Calculated properties

formula  system  functional  remark  (+/-) CTL below the CBM [eV]
F occupying the oxygen site in underdense a-InGaZnO4 (ρ = 4.75 g cm⁻³)  O site originally coordinated by three In atoms at 2.11, 2.14 and 2.26 Å  r2SCAN meta-GGA  a learned potential made the glass; not checked against measurements; one site in one model  -0.40